Computed values

## bcc Mo(211) roughened by 0.5 monolayer of its own atoms on random lattice sites and then with 4.1 Cl atoms per nm², deposited at random and annealed, mean of 2 samples, 146 Å² surface cell
r2SCAN results
remark: not checked against measurements
fraction of reflected electrons with conserved in-plane wavevector: 0.26
fraction of electrons reflected into a different band: 0.47